compound & symmetry & case & functional & remark & work function φ [eV] \\
\hline
Pt2Ta(0 0 1) surface & No. 139 & 12.6 Å film & HSEsol & - & 5.7 \\
SnCuAg(1 1 0) surface & No. 216 & 8.6 Å film & r²SCAN & doubtful & 4.4 \\